{"formula": "Cl-modified (100) Si (2×1 reconstruction, starting termination of one H per dimer atom, 5.1 Cl-for-H substitutions per nm²)", "case": "recoil ejection of Cl from the surface, momentum imparted along the outward normal to the topmost atom, Cl, held to the surface by 1 Cl-Si bond, 1.18 nm² surface cell at 0 K", "xc": "r2SCAN molecular dynamics", "remark": "this method missed its lab check on differences between elements' cohesive energies; from the kinematics of one elastic head-on hit from behind, so not a sputtering threshold", "minimum incident He ion energy to reach the recoil threshold [eV]": 13.7, "minimum incident Ne ion energy to reach the recoil threshold [eV]": 5.41, "minimum incident Ar ion energy to reach the recoil threshold [eV]": 5.02, "minimum incident Kr ion energy to reach the recoil threshold [eV]": 5.99, "minimum incident Xe ion energy to reach the recoil threshold [eV]": 7.48, "critical electron-beam energy for recoil ejection [keV]": 75.3}